First-principles data

Q: What does WC give for Al1 Ga1 O3 (R3c)?
A: The formation enthalpy is -2.5 eV per atom.

Q: What does GGA-PBEsol give for a Se_C center in Nb2AlC MAX phase (1-in-8 replacement)?
A: The energy of substitution is 3.6 eV.

Q: What does DFT-LDA give for Pd substituting for Au in BaAuSn3 (I4mm) (1 in 5)?
A: The density of states N(E) averaged over approximately EF ± 0.4 eV is 0.323 states/eV per atom.

Q: What does DFT-LDA give for an In_Sn center in La4 Sb2 Sn1 (I-42d) (1-in-4 replacement)?
A: The density of states N(E) averaged over approximately EF ± 0.4 eV is 0.840 states/eV per atom.

Task: estimate the HISS result for a thin (100)-oriented layer of C2 Nb2 Zr1 (around 10 Å in thickness, indices relative to the ordered structure's axes, outermost C exchanged for Ge).
Answer: calculated band-gap energy 0.0 eV

Q: What does HSE give for the (11-20) surface of SrAs (P-6m2) (12.0 Å film) (remark: doubtful: this k-mesh is coarse for a metal)?
A: The electron affinity χ is 2.6 eV.

Task: estimate the mBEEF result for Bi2 Cs1 Ni1 Rb1 (Cmcm) (remark: doubtful: it includes the strain energy of another functional's geometry).
Answer: enthalpy of mixing ΔH_mix from the Cmcm end members Cs2NiBi2 and Rb2NiBi2 -12.14 meV per atom

Q: What does GGA-PBEsol give for a Cu_i^0 center in Cu1 O7 P2 Zn1 (C2) (supercell size: 33 atoms)?
A: The calculated largest energy gap near the Fermi level is 1.668 eV and the calculated energy separation between the highest filled and lowest empty states is 0.000 eV.

Task: estimate the HSE result for a (010)-oriented surface of EuH2 (europium(II) hydride) (Pnma) (5.4 Å slab).
Answer: magnetic moment per atom 2.3 Bohr magnetons per atom

Q: What does vdW-DF2 give for a (100)-oriented surface of Nb2 Pd1 (Fmmm) (3.6 Å slab) (remark: doubtful: it includes the strain energy of another functional's geometry)?
A: The surface energy is 1.8 J/m^2.

Task: estimate the GGA-PBEsol result for a (100)-oriented surface of Ga1 In1 S1 Se1 (Pmn21) (5.8 Å slab).
Answer: surface energy 0.6 J/m^2

Task: estimate the GGA-PBEsol result for Mn1 Ni2 Zn1 (P4/mmm) (remark: doubtful: it relaxed to a cell whose proportions differ from the given one's by over 8%).
Answer: density of states N(E) averaged over approximately EF ± 0.4 eV 0.487 states/eV per atom, near-EF spin polarization -12.48 % and maximum site-projected spin moment 3.434 Bohr magnetons

Q: What does r²SCAN give for B2 In1 V5 (Immm)?
A: The volume per atom is 13 Å³ per atom.

Q: What does r²SCAN+SOC give for a Pb_In center (site 1 of 3) in In8 La2 Rh1 (Cmmm) (1-in-24 replacement) (remark: doubtful: it includes the strain energy of another functional's geometry)?
A: The energy of substitution is 0.0 eV.

Task: estimate the HSE result for Cd1 Hg2 S6 Zn3 (P1).
Answer: K0 66 GPa

Task: estimate the HSE result for Cu1 Ga1 Se1 Te1 (I212121).
Answer: crystal density 5.678 g/cm3, mean nearest-neighbor separation 2.493 angstrom, lattice parameter a 5.843 angstrom, cell parameter along the b axis 5.890 angstrom, c lattice constant 11.55 angstrom and average distance from Ga to its 4 nearest neighbors 2.535 angstrom